## Sr$_{2}$Co$_{2}$GeSi in P4mm
PBEsol results
volume: 22.4 Å³ per atom

## MoFeIrGe in F-43m
PBEsol results
remark: not the ground state
magnetic moment: 0.54 μB per atom

## TlPtBiO$_{6}$ in P312, biaxial ε$_{∥}$ = -0.8%, (10$\bar{1}$0) plane
PBEsol results
volume: 13.1 Å³ per atom

## Y$_{2}$NiPdAs$_{2}$ in Pmc2$_{1}$, +1.6% axial strain along [010] at fixed cross-section
HSE06 results
computed band gap: 0.00 eV

## Ti$_{4}$Si$_{3}$O in Cmmm
PBEsol+U results
density of states within about 0.2 eV of the Fermi level: 0.526 states/eV per atom

## CIN in R3m, at 1 GPa
HSE06+D3 results
volume: 24.6 Å³ per atom

## Sr$_{2}$SiO$_{4}$ in I4/mmm
TM results
electron effective mass: 0.54 electron masses

## Pb$_{4}$Ga$_{4}$GeS$_{12}$ in P$\bar{4}$2$_{1}$c, biaxial ε$_{∥}$ = +3.6%, (001) plane
HSE06 results
lattice constant a: 13.30 Å
lattice constant c: 6.123 Å
density: 4.797 g/cm³
mean distance to the nearest neighbour: 2.381 Å
shortest distance from Pb to its first shell of neighbours: 2.811 Å
longest distance from Pb to its first shell of neighbours: 3.845 Å
expt.: unstrained Pb4Ga4GeS12 (tetragonal, P-421c): a = 12.673, c = 6.128 Å, density 5.281 g/cm³ (calculated from X-ray cell)